DFT results

DFT (PBEsol) gives ordered Mg0.5Zn0.5S (space group P3m1) (P = 4 GPa) (remark: without LO-TO splitting) an ω_max(Γ) of 393 cm-1.
DFT (PBEsol) gives PdSn2 (space group Fm-3m) (+1.5% uniaxial strain along [001]) a lowest Γ-point phonon frequency excluding acoustic modes (imaginary reported as negative) of 123.5 cm-1.